Simulation summary

With PBEsol, we obtain for CuAu-ordered GaInP$_2$ (P-4m2) a calculated smallest direct gap of 0.906 eV. In the lab, Ga0.5In0.5P (alloy, F-43m) shows a band gap of 1.98 eV.
With r2SCAN, we obtain for Re$_2$S$_3$Se (P3m1) a density of states at the Fermi level of 0.839 states/eV per atom.
Calculations on As$_2$Pd$_3$Se$_2$ (C2/m) with PBEsol yield a density of states within about 0.4 eV of the Fermi level of 0.390 states/eV per atom.
Calculations on C$_2$SiTa (P6$_3$mc) with PBE yield a volume of 12 Å³ per atom.
Calculations on As$_2$AuMnSr (I-4m2) (sheared by +3.6% between the [001] and [100] axes) with PBEsol yield a mean distance to the nearest neighbour of 2.703 Å, a shortest distance from Mn to its first shell of neighbours of 2.556 Å and a longest distance from Mn to its first shell of neighbours of 2.607 Å.
With PBE, we obtain for half-Heusler AuScSn (-1.5% [001] uniaxial strain) (remark: without LO-TO splitting) a highest zone-center phonon frequency of 202 cm⁻¹.
With SevenNet-l3i5+D3(BJ) (machine-learned potential), we obtain for Mg$_3$O$_4$Zn (Pm-3m) a formation energy of -2.5 eV per atom.
With PBE+D4, we obtain for In$_2$SSe (P-6m2) a volume of 28 Å³ per atom.
With GFN1-xTB (tight binding), we obtain for Co$_3$NiSi$_8$ (I4/mmm) (+1.5% [110] uniaxial strain) an energy relative to the unstrained cell of 1.070 meV/atom and a uniaxial stress, positive in tension of 1.688 GPa.
Calculations on AlCoCu (F-43m) with PBEsol yield a volume of 14 Å³ per atom.
Calculations on Al$_3$Ni$_2$Pt (Fmm2) (+2.4% [100] uniaxial strain) with PBEsol yield a density of states within about 0.2 eV of the Fermi level of 0.391 states/eV per atom, an energy relative to the unstrained cell of 4.703 meV/atom and a uniaxial stress, positive in tension of 4.646 GPa.
With PBE+D3(BJ), we obtain for AuSbPBr (P3m1) a volume of 25 Å³ per atom.
Calculations on NiSi$_2$Ti (P4/mmm) ((110) in-plane biaxial strain of +1.5%) with PBE yield a density of states within about 0.2 eV of the Fermi level of 0.496 states/eV per atom and a mean Fermi velocity of 4.056 10⁵ m/s.
With rev-vdW-DF2, we obtain for MnNiP2S6 (C2) (+2.4% biaxial strain in the (001) plane, other dimensions held) a net magnetic moment of 0.3 μB per atom.
With PBEsol, we obtain for delafossite copper indium oxide (R-3m) ((10-10) in-plane biaxial strain of -0.5%) a calculated smallest direct gap of 0.727 eV.
Calculations on NbSe$_8$Si$_3$ (Pm-3m) (under 4.5 GPa) with PBE yield a density of states within about 0.4 eV of the Fermi level of 0.548 states/eV per atom.